Simulation summary

CaY₃ intermetallic (space group P6₃/mmc, No. 194), (101̄0) slab, film 12.6 angstroms in thickness by DFT-r2SCAN -> specific surface energy 0.8 J/m^2
Sc₂Ru₃Al intermetallic (space group Cmmm, No. 65), (010) slab, film 19.7 angstroms in thickness by vdW-DF3-opt2 -> specific surface energy 2.2 J/m^2
YCuP (yttrium copper phosphide) (space group P6̄m2, No. 187), (112̄0) slab, film 5.8 angstroms in thickness by r2SCAN+SOC -> specific surface energy 1.5 J/m^2
RuNiCu intermetallic (space group Imm2, No. 44), (010) slab, film 3.6 angstroms in thickness by MACE-MPA-0 (machine-learned potential) -> specific surface energy 1.8 J/m^2
Mg₅Pd intermetallic (space group P4/mmm, No. 123), (110) slab, film 9.1 angstroms in thickness by DFT-PBEsol -> specific surface energy 0.9 J/m^2
TiPd7Cu4 (space group P-3m1), (10-10) surface, 11.1 Å film by DFT-HSE06 (remark: doubtful: it includes the strain energy of another functional's geometry) -> specific surface energy 1.5 J/m^2
Ta₃Al₂C (tantalum aluminum carbide) (space group P4₁32, No. 213), (001) slab, film 3.5 angstroms in thickness by DFT-r2SCAN -> specific surface energy 3.0 J/m^2
ordered Cd₀.₅Hg₀.₅S₀.₂₅Te₀.₇₅ (space group Cm, No. 8), (010) slab, film 6.7 angstroms in thickness by PET-OMAD-S (machine-learned potential) -> specific surface energy 0.2 J/m^2
NbNi intermetallic (space group P4/mmm, No. 123), (110) slab, film 3.8 angstroms in thickness by DFT-HSE06 (remark: doubtful: it includes the strain energy of another functional's geometry) -> specific surface energy 2.2 J/m^2
BaZrIr intermetallic (space group P4/nmm, No. 129), (100) slab, film 11.7 angstroms in thickness by vdW-DF3-opt1 (remark: doubtful: it includes the strain energy of another functional's geometry) -> specific surface energy 1.2 J/m^2
ordered Cd₀.₈Zn₀.₂S₀.₈Te₀.₂ (space group Imm2, No. 44), (010) slab, film 8.3 angstroms in thickness by r2SCAN+rVV10 -> specific surface energy 0.5 J/m^2
Au₁₃Cu₂ intermetallic (space group P1̄, No. 2), (110) slab, film 7.9 angstroms in thickness by r2SCAN+SOC (remark: doubtful: it includes the strain energy of another functional's geometry) -> specific surface energy 1.2 J/m^2